Calculated properties

(100) CaMg<sub>5</sub>La<sub>2</sub> surface in No. 139, 5.0 Å film | HSE06 (remark: doubtful: the cells may differ in a second way, such as a distortion that only some of them made, so their differences needn't come from the stated change) | work function: 3.02 eV
Mg<sub>2</sub>La<sub>3</sub>Ag in No. 123 | LDA | density of electronic states g(E) within roughly 0.2 eV on either side of the Fermi level: 1.094 states/eV per atom
Mg2Cd2SeTe3 in Amm2 | r²SCAN | average distance from Mg to its 4 nearest neighbors: 2.742 angstrom
(111) L12 Pt<sub>3</sub>Sn surface in No. 221, 11.6 Å film | HSE06 | calculated energy band gap: 0.00 eV
Ba4LaSn3O12 in Im-3m | BEEF-vdW | density of electronic states g(E) within roughly 0.4 eV on either side of the Fermi level: 0.638 states/eV per atom
Ir<sub>3</sub>Rh in No. 12, neutral vacant Ir site (VIr) (site 3 of 3), 32-atom cell | HSE06 | density of electronic states g(E) within roughly 0.4 eV on either side of the Fermi level: 0.793 states/eV per atom
BaIrGa<sub>6</sub> in No. 123, neutral vacant Ga site (VGa) (next to 5 Ga), 32-atom cell, from the pure elements | r2SCAN+SOC (remark: doubtful: it includes the strain energy of another functional's geometry) | defect formation enthalpy ΔH<sub>f</sub>: 1.25 eV
Sn<sub>2</sub>Pb<sub>3</sub>HgSe<sub>6</sub> in No. 12 | PBEsol | V/N: 26.8 Å^3/atom